First-principles data

orthorhombic calcium hydroxide in Fdd2, orthorhombic | HSE06 | computed band gap E_g 6.53 eV
tetragonal calcium fluoroberyllate in I41/a, tetragonal | HSE06 | computed band gap E_g 10.48 eV
LiScTiO4 in Imma | HSE06 | computed band gap E_g 4.17 eV
tetragonal Sr2MgGe2O7 in P-421m, tetragonal | r2SCANh | computed band gap E_g 5.31 eV
hexagonal YFeNi4 in P-6m2, hexagonal | r²SCAN | computed band gap E_g 0.00 eV
monoclinic LiAlSi2O6 in C2, monoclinic | HSE06 | computed band gap E_g 6.90 eV
hexagonal La2Lu3Pb3 in P63/mcm, hexagonal | r²SCAN | computed band gap E_g 0.00 eV
orthorhombic sodium magnesium hydride in Pnma, orthorhombic | HSE06 | computed band gap E_g 4.53 eV
orthorhombic RbMgAuS2 in Cmme, orthorhombic | HSEsol | computed band gap E_g 2.93 eV
monoclinic manganese selenide in Cc, monoclinic | HSE06 | computed band gap E_g 2.72 eV [observed: MnSe (NaCl type, Fm-3m): band gap 2.5 eV]
rhombohedral NaRhS2 in R-3m, rhombohedral | r2SCANh | computed band gap E_g 1.91 eV
monoclinic LiAlSi3O8 in C2, monoclinic | r²SCAN | computed band gap E_g 5.84 eV